## Ru (single atom) / free-standing pristine 1L 1T-PtS₂
r2SCAN+rVV10 results
remark: this method missed its lab check; may not be converged; at its deepest site the atom has taken the place of one Pt, which it pushed off
binding energy (at its deepest site, against the free atom, positive if bound): 3.88 eV
energy relative to bulk Ru (at its deepest site): 2.79 eV

## one Zr atom on free-standing graphene with a 555-777 divacancy
rev-vdW-DF2 on r2SCAN+rVV10 geometries results
remark: the same calculation in r2SCAN+rVV10 missed its lab check; a lower state that displaces an atom of the sheet isn't counted
binding energy (at its deepest site, against the free atom, positive if bound): 4.31 eV
energy relative to an adatom on the pristine sheet (at its deepest site): -2.15 eV

## Ru (space group P63/mmc), Al-F pair (Al on Ru's site and F off-centre on a vacant Ru site), 96-site supercell, 3.60 Å apart, on lattice sites 4.27 Å apart, sharing 3 host neighbours, F beside 3 Ru
r²SCAN results
remark: this method missed its lab check on indium's pairs in Cu and Ag; may include binding to the vacancy beside F; the interaction reaches far, so further shells and periodic images may matter
binding energy (positive if they attract): -0.098 eV

## Cu (space group Fm-3m), Mo-Mo pair (Mo on Cu's site), 108-site supercell, 3.65 Å apart, on lattice sites 3.57 Å apart, sharing 4 host neighbours
r²SCAN results
remark: this method missed its lab check on indium's pairs in Cu and Ag; the interaction reaches far, so further shells and periodic images may matter
binding energy (positive if they attract): 0.125 eV

## cubic nickel monoaluminide (NiAl) (space group Pm3̄m, cubic), Ru-O complex (substitutional Ru and off-center substitutional O on two Ni sites), isostructural with CsCl, 108 sites per supercell, pair at 3.25 Å with a nominal site separation of 2.86 Å, coordination shells sharing 2 host atoms, 4 aluminum and 1 nickel atoms around the oxygen
r²SCAN results
remark: not checked against measurements; may include binding to the vacancy beside O
binding energy (positive if they attract): -0.062 eV

## Rh (space group Fm-3m), Ti-H pair (Ti on Rh's site and interstitial H), 108-site supercell
PBEsol on rescaled r2SCAN geometries results
remark: not checked against measurements
binding energy (of the most stable configuration found, positive if they attract): 0.045 eV

## one Re atom on free-standing monolayer 1T-TiS2 with one S vacancy in the upper face
HSE06+rVV10 on r2SCAN+rVV10 geometries results
remark: the same calculation in r2SCAN+rVV10 missed its lab check
binding energy (at its deepest site, against the free atom, positive if bound): 5.16 eV
energy relative to the free atom (at the transition state for passing through): -3.54 eV
energy relative to an adatom on the pristine sheet (at its deepest site): -0.87 eV
energy relative to an adatom on the pristine sheet (at the transition state for passing through): 0.75 eV

## CuAl2 (space group I4/mcm), Mn-Mn pair (Mn on Cu's site), θ phase structure, 96-site supercell, 4.31 Å apart, on lattice sites 4.24 Å apart, sharing 2 host neighbours, antiparallel moments
PBEsol on rescaled r2SCAN geometries results
remark: not checked against measurements; the functionals find different magnetic states
binding energy (positive if they attract): -0.076 eV